compound  space group  system  method  remark  result
ZrAgSb  Pnma  -  r2SCAN  -  electronic DOS in a window of about ±0.4 eV centered on the Fermi energy 0.393 states/eV per atom; polycrystalline shear modulus in the Voigt-Reuss-Hill approximation 34.55 GPa; E_Hill 93.08 GPa; Poisson's ratio (Hill) 0.347; polycrystalline P-wave velocity 4.209 km s⁻¹; speed of sound (shear waves, polycrystal) 2.037 km s⁻¹
alpha-CV₂  -  -  r2SCAN+rVV10  -  reflectance at 589 nm 57.41 %; RI at 589 nm 3.675; k at 589 nm 3.558; RI at 193 nm 2.055; k at 193 nm 2.816
PbCdS₂  P4/mmm  -  r2SCAN  -  unit-cell edge length a 4.055 Å; c 5.727 Å; calculated density 6.764 g/cm3; avg. NN distance rNN 2.864 Å
Ruddlesden-Popper Ba₄Pb₃O₁₀  -  -  PBEsol  -  ΔEf -1.9 eV per atom
Cs2CuRhF6  Fm-3m  -  HLE17  -  electron band mass 1.43 m0
RhMgIn₃  Pm3̄m  -  PET-OMat-S (machine-learned potential)  -  lowest optical phonon frequency at Γ (imaginary shown as negative) 32.31 cm^-1
PdAgSn₆  P1̄  -  HSE06  -  calculated Eg 0.0 eV
Ga₇AlAs₂Sb₆  Pm  +2.4% biaxial strain in (001), no Poisson relaxation  HSE06  -  calculated Eg 0.2 eV
LaCoGe  P4/nmm  (001) biaxial strain, ε = -2.25%  PBEsol  -  net magnetic moment μ 0.1 Bohr magnetons per atom
Rh6Cu3AlIn2  C2/m  -  PBEsol  -  lowest optical phonon frequency at Γ (imaginary shown as negative) 56.70 cm^-1
Mg₂Hg₃SeSTe₃  C222₁  -  PBEsol+U  -  calculated Eg 0.2 eV
MgCdBe2S4  P3m1  -  WC  -  electron band mass 0.30 m0
Ga₂SbAs  Imm2  -  r2SCAN  doubtful: a label or description may not fit the structure that was computed  ΔEf -0.2 eV per atom
Sc₃RuCoGa₄  P6̄  (0001) biaxial strain, ε = -2.4%  WC  -  electronic DOS in a window of about ±0.2 eV centered on the Fermi energy 0.604 states/eV per atom
NiGeO₃  R32  R32 configuration, 88% heteroatomic pairs  Hartree-Fock  not the ground state  calculated Eg 12.6 eV
RuPt₂CoGe₂  P6̄m2  -  MS1  doubtful: it includes the strain energy of another functional's geometry  ΔEf -0.1 eV per atom